With LAK, we obtain for Si2SeS3 (C2) (remark: doubtful: it includes the strain energy of another functional's geometry) a formation energy of -0.7 eV per atom. Calculations on Heusler Co2MnGa (Fm-3m) with SevenNet-l3i5 (machine-learned potential) yield a mean atomic volume of 12 Å^3/atom. Calculations on Ga8Sb7P (F-43m) with r²SCAN+D3(BJ)-ATM yield a mean atomic volume of 27 Å^3/atom. Calculations on Rb3K2I5 (Immm) with r2SCAN yield a mean atomic volume of 47 Å^3/atom. Calculations on Cs2KAlCl6 (Fm-3m) with HSE06+BSE yield a binding energy E_bind of the lowest momentum-direct exciton of 1.119 eV and a n_BSE(589 nm) of 1.780. Calculations on HfMnFe6Al4 (C2/m) with PBEsol yield a theoretical energy gap of 0.0 eV. With r2SCAN, we obtain for IrCuGaAl (Cmme) a formation energy of -0.6 eV per atom. With PET-OMAD-S (machine-learned potential), we obtain for TiRhAs (F-43m) a longitudinal sound velocity vl (polycrystalline) of 5.742 km s⁻¹, a vt (polycrystal) of 2.723 km s⁻¹ and a θD^el of 358.2 K. With r2SCAN, we obtain for In3Al2Sb2As3 (R3m) (-2% uniaxial strain along [1-100]) a lowest zone-centre optic mode frequency (negative when imaginary) of 29.84 cm-1. Calculations on Al3PN2 (P3m1) with r2SCAN yield a crystal density of 2.917 g/cc, an average nearest-neighbor distance ⟨dNN⟩ of 1.965 angstrom, a unit cell dimension a of 3.316 angstrom, a cell parameter along the c axis of 8.367 angstrom and a mean bond length between the N site and its 4 nearest neighbours of 1.970 angstrom. Experimentally, SiC (P63mc) has a band gap of 3.27 eV (4H). Calculations on 4H-SiC (P6_3mc) with HSE03 yield a theoretical energy gap of 2.9 eV. With r²SCAN+D3(BJ)-ATM, we obtain for Mg2Pd3In (R-3m) a near-Fermi-level density of states (DOS, window half-width ≈ 0.2 eV) of 0.331 states/eV per atom. With MS1, we obtain for KCuCl2 (I-42d) (+1.5% biaxial strain in the (001) plane) an E_strain of 1.355 meV atom⁻¹ and an average in-plane stress (σxx + σyy)/2 (tensile > 0) of 0.715 GPa. Calculations on NiCu4Sn (F-43m) (on the lattice of AuCu4Sn) with PBEsol yield a near-Fermi-level density of states (DOS, window half-width ≈ 0.2 eV) of 0.609 states/eV per atom. Calculations on galena (PbS) (Fm-3m) (+0.5% uniaxial strain along [110]) with LDA yield an E_strain of 0.108 meV atom⁻¹ and a longitudinal stress in uniaxial tension (+) or compression (−) of 0.309 GPa. Calculations on Ca3Sb2S4Te2 (R-3m) with TPSS yield a theoretical energy gap of 1.1 eV. Calculations on BeMgCd2Te2Se2 (Cmm2) with PBEsol+D3 yield a hole effective mass mh* harmonically averaged over directions of 0.270 m0. Calculations on SnGe (Imm2) (+1.12% shear strain between [010] and [100]) with GFN1-xTB (tight binding) yield a lowest zone-centre optic mode frequency (negative when imaginary) of 25.58 cm-1. With r2SCAN, we obtain for ScPdNi4 (F-43m) (+3% uniaxial strain along [110], other dimensions held) a lowest zone-centre optic mode frequency (negative when imaginary) of 111.7 cm-1. With TM, we obtain for GeC (P-6m2) (-1% biaxial strain in the (0001) plane) an E_strain of 4.143 meV atom⁻¹ and an average in-plane stress (σxx + σyy)/2 (tensile > 0) of -5.069 GPa. In experiments on Zn3In2O6 (lamellar, wurtzite-type ZnO slabs interspersed with InO3 lamella, R-3m), the band gap is 2.6 eV. With PBEsol+D3, we obtain for Zn3In2O6 (R3m) a theoretical energy gap of 0.5 eV. With MACE-MPA-0 (machine-learned potential), we obtain for K2SeSO8 (P1) a formation energy of -1.4 eV per atom. Calculations on AgCuSb (F-43m) (-3% biaxial strain in the (001) plane) with r2SCAN yield a crystal density of 8.478 g/cc, an average nearest-neighbor distance ⟨dNN⟩ of 2.655 angstrom, a d_min(Sb–first shell) of 2.655 angstrom, a d_max from Sb to its first coordination shell of 2.655 angstrom and a strain perpendicular to the (001) plane of 4.523 %. Experimentally, SnSe2 (phase not stated) has a smallest direct gap of 1.97 eV (single crystal, 77 K, allowed direct transitions, n-type, optical absorption). Calculations on 4H-SnSe2 (P6_3mc) with HSE12 yield a theoretical lowest direct band-gap energy E_dir of 1.608 eV.